DFT results

With DFT-LDA, we obtain for SiCl4 (I-42m) (on the lattice of SiBr4) (remark: without LO-TO splitting) a top optical phonon of 589 cm-1.

Calculations on Hf3Te2 (I4/mmm, no. 139) ((001) biaxial strain, ε = +1.5%) with optB88-vdW yield a volume of 26 Å³/atom.

Calculations on VRu (P4/mmm, no. 123) with PET-OMat-S (machine-learned potential) yield a lowest optical phonon at the zone centre (negative if imaginary) of 92.57 cm⁻¹.

With HISS, we obtain for CsRbSrTe2O8 (R3m, no. 160) a computed band gap of 5.6 eV.

Calculations on ordered Zn0.4Cd0.6Te (I-4m2, no. 119) with r²SCAN+D3(BJ) (remark: without LO-TO splitting) yield a top optical phonon of 187 cm-1.

Calculations on ordered V2Ge0.5Si0.5N (P-6m2, no. 187) with r2SCAN meta-GGA yield a phonon-limited resistivity at 300 K of 55 μΩ cm.

With HSEsol, we obtain for Ba2Sb (Fm-3m, no. 225) (at the lattice parameters of Ba2As) a density of states within about 0.2 eV of the Fermi level of 0.477 states/eV per atom and a mean Fermi velocity of 5.024 10⁵ m/s.

Calculations on InAlN2 (Pmc21) (-2.4% biaxial strain in the (010) plane, other dimensions held) with DFT (PBEsol) yield an energy relative to the unstrained cell of 18.84 meV/atom and a mean in-plane stress, positive in tension of -10.23 GPa.